DFT results

* C2BiSbO6 (#160): r²SCAN+D3(BJ) E_f -1.28 eV atom⁻¹